DFT results

| crystal | symmetry | system | measured | theory | result |
|---|---|---|---|---|---|
| HfTa$_{2}$CN$_{2}$ | P3m1 | - | - | DFT (PBEsol) | ρ 14.64 g cm⁻³; mean NN distance 2.202 Å; lattice constant a 3.145 Å; lattice constant c 7.685 Å; mean distance d$_{avg}$ of the 6 nearest atoms from the Ta site 2.203 Å |
| NiCuIn | I4mm | - | - | DFT (PBEsol) | ρ 9.481 g cm⁻³; mean NN distance 2.569 Å; lattice constant a 3.128 Å; lattice constant c 8.485 Å; mean distance d$_{avg}$ of the 14 nearest atoms from the In site 2.816 Å |
| rock-salt SrSe | Fm$\bar{3}$m | under biaxial strain of -3% in the (001) plane | unstrained SrSe (Fm-3m): density = 4.54 g/cm³ | DFT (PBEsol) | ρ 4.884 g cm⁻³; mean NN distance 3.009 Å; shortest Sr–neighbor distance in the first coordination shell 3.009 Å; maximum distance from Sr to its first-shell neighbors 3.128 Å; ε$_{zz}$ (z normal to the (001) plane) 0.839 % |
| hcp Mg | - | - | density = 1.74 g/cm³ (cast), a = 3.209, c = 5.209 Å (hcp) | DFT (PBEsol) | ρ 1.794 g cm⁻³; mean NN distance 3.149 Å; lattice constant a 3.189 Å; lattice constant c 5.109 Å; mean distance d$_{avg}$ of the 12 nearest atoms from the Mg site 3.169 Å |
| LiMg$_{2}$P$_{2}$ | I4/mmm | - | - | r2SCAN meta-GGA | ρ 1.966 g cm⁻³; mean NN distance 2.712 Å; lattice constant a 4.283 Å; lattice constant c 10.82 Å; mean distance d$_{avg}$ of the 4 nearest atoms from the Mg site 2.571 Å |
| SrClF | F$\bar{4}$3m | - | - | DFT (PBEsol) | ρ 3.513 g cm⁻³; mean NN distance 2.794 Å; average distance from F to its 4 nearest neighbors 2.794 Å; average distance from Cl to its 4 nearest neighbors 2.794 Å |
| Be$_{3}$HgS$_{4}$ | P$\bar{4}$3m | - | - | DFT (PBEsol) | ρ 4.424 g cm⁻³; mean NN distance 2.185 Å; lattice constant a 5.112 Å; average distance from Hg to its 4 nearest neighbors 2.445 Å; average distance from Be to its 4 nearest neighbors 2.147 Å |
| YMg$_{2}$B$_{6}$ | R$\bar{3}$m | - | - | DFT (PBEsol) | ρ 3.593 g cm⁻³; mean NN distance 2.059 Å; lattice constant a 5.424 Å; lattice constant c 11.01 Å; average distance from Y to its 12 nearest neighbors 2.579 Å; average distance from Mg to its 12 nearest neighbors 2.575 Å |
| hexagonal GaN | - | - | density = 6.1 g/cm³ (wurtzite, 300 K), a = 3.19, c = 5.177 Å (hexagonal, polycrystal, powder X-ray diffraction) | DFT (PBEsol) | ρ 6.120 g cm⁻³; mean NN distance 1.945 Å; lattice constant a 3.182 Å; lattice constant c 5.184 Å; mean distance d$_{avg}$ of the 4 nearest atoms from the Ga site 1.947 Å |
| antifluorite Mg$_{2}$Si | - | -2.25% [110] uniaxial strain | unstrained Mg2Si (Fm-3m): density = 2 g/cm³ (293 K, approximate value) | DFT (PBEsol) | ρ 2.046 g cm⁻³; mean NN distance 2.706 Å; shortest Mg–neighbor distance in the first coordination shell 2.706 Å; maximum distance from Mg to its first-shell neighbors 2.744 Å; mean transverse normal strain 0.437 % |
| cubic Rb$_{2}$S | - | - | density = 2.91 g/cm³ (cubic, 298 K), a = 7.65 Å (antifluorite) | DFT (PBEsol) | ρ 2.977 g cm⁻³; mean NN distance 3.326 Å; lattice constant a 7.680 Å; mean distance d$_{avg}$ of the 4 nearest atoms from the Rb site 3.326 Å |
| Sr$_{2}$YTaO$_{6}$ | I4/m | - | - | DFT (PBEsol) | ρ 6.457 g cm⁻³; mean NN distance 2.130 Å; lattice constant a 5.763 Å; lattice constant c 8.380 Å; mean distance d$_{avg}$ of the 6 nearest atoms from the Y site 2.214 Å |
| L12 LaPd$_{3}$ | - | under biaxial strain of -1.2% in the (001) plane | - | DFT (PBEsol) | ρ 10.75 g cm⁻³; mean NN distance 2.900 Å; shortest Pd–neighbor distance in the first coordination shell 2.900 Å; maximum distance from Pd to its first-shell neighbors 2.938 Å; ε$_{zz}$ (z normal to the (001) plane) 1.405 % |
| CsCl-type CaPd | - | - | a = 3.518 Å (cP2) | DFT (PBEsol) | ρ 5.836 g cm⁻³; mean NN distance 3.003 Å; lattice constant a 3.467 Å; mean distance d$_{avg}$ of the 8 nearest atoms from the Ca site 3.003 Å |
| NbRuPtCu | P4mm | - | - | DFT (PBEsol) | ρ 13.03 g cm⁻³; mean NN distance 2.637 Å; lattice constant a 3.204 Å; lattice constant c 5.620 Å; mean distance d$_{avg}$ of the 12 nearest atoms from the Cu site 2.762 Å |
| Ni$_{2}$RuGa$_{3}$ | P$\bar{3}$m1 | - | - | DFT (PBEsol) | ρ 9.500 g cm⁻³; mean NN distance 2.494 Å; lattice constant a 4.118 Å; lattice constant c 5.090 Å; average distance from Ru to its 8 nearest neighbors 2.553 Å; average distance from Ni to its 8 nearest neighbors 2.521 Å |